| crystal | case | functional | remark | O 1s binding energy shift in the initial-state approximation, relative to the O mean in the pristine film [eV] | initial-state oxygen 1s core-electron binding energy minus that of the same atom without the defect [eV] |
|---|---|---|---|---|---|
| low-density a-InGaZnO4 model with ρ = 4.75 g·cm⁻³ | O atom (bonded to 1 In, 1 Ga and 1 Zn; 2.97 Å from the defect) at an O vacancy (charge +2; the missing O was bonded to 2 In and 1 Ga; nearest metals Ga at 1.7 Å, In at 2.5 Å, In at 2.7 Å, Zn at 3.1 Å and In at 3.4 Å) | DFT-r2SCAN | not checked against measurements; a learned potential made the glass; without the cell's charged background, about 0.2 eV higher per unit of positive charge; with the core hole its sign may differ | 0.75 | 0.24 |
| amorphous In2O3 (a-In2O3) | O atom (bonded to 4 In; 3.65 Å from the defect) at an O vacancy holding one H (charge +1; as H on metal; the missing O was bonded to 4 In; nearest metals In at 2.2 Å, In at 2.2 Å, In at 2.4 Å, In at 2.6 Å and In at 3.6 Å) | DFT-r2SCAN | not checked against measurements; a learned potential made the glass; includes a lasting rearrangement of the glass; without the cell's charged background, about 0.2 eV higher per unit of positive charge; with the core hole its sign may differ | -0.01 | 0.04 |
| amorphous indium-zinc oxide (1:3 In:Zn) | O atom (neighbours Zn at 1.95 Å (which has 4 O), Zn at 1.98 Å (4 O), In at 2.19 Å (6 O), Zn at 2.30 Å (4 O); 2.65 Å from the defect) at interstitial H (charge -1; as H on metal; nearest metals Zn at 1.6 Å, Zn at 1.8 Å, Zn at 1.8 Å, Zn at 2.5 Å and Zn at 3.3 Å) | DFT-r2SCAN | not checked against measurements; a learned potential made the glass; usually not the lowest form at this charge; without the cell's charged background, about 0.2 eV higher per unit of positive charge; with the core hole its sign may differ | -0.60 | -0.60 |
| non-crystalline In–Ga–Zn oxide with [In]:[Ga]:[Zn] = 2:1:2 | O atom (bonded to 3 In; to 2 In and 1 Zn without the defect; 3.53 Å from the defect) at an O vacancy (charge +2; the missing O was bonded to 1 In and 3 Zn; nearest metals Zn at 1.8 Å, Zn at 2.7 Å, In at 3.1 Å, Zn at 3.5 Å and Ga at 3.6 Å) | DFT-r2SCAN | not checked against measurements; a learned potential made the glass; includes a lasting rearrangement of the glass; without the cell's charged background, about 0.2 eV higher per unit of positive charge; with the core hole its sign may differ | -0.43 | 0.07 |
| amorphous Ga2O3 (a-Ga2O3) | O atom (bonded to 3 Ga; 2.65 Å from the defect) at an O vacancy holding two H (charge +2; as one H on metal and a hydroxyl; the missing O was bonded to 3 Ga; nearest metals Ga at 1.8 Å, Ga at 1.8 Å, Ga at 2.6 Å, Ga at 3.1 Å and Ga at 3.5 Å) | DFT-r2SCAN | not checked against measurements; a learned potential made the glass; without the cell's charged background, about 0.2 eV higher per unit of positive charge; with the core hole its sign may differ | 0.54 | 0.42 |
| non-crystalline In–Ga–Zn oxide with [In]:[Ga]:[Zn] = 3:1:1 | O atom (bonded to 4 In; 3.59 Å from the defect) at an O vacancy (charge +2; the missing O was bonded to 2 In and 2 Zn; nearest metals In at 2.2 Å, In at 2.3 Å, Zn at 2.4 Å, Zn at 2.8 Å and Zn at 3.0 Å) | DFT-r2SCAN | not checked against measurements; a learned potential made the glass; without the cell's charged background, about 0.2 eV higher per unit of positive charge; with the core hole its sign may differ | 0.26 | -0.01 |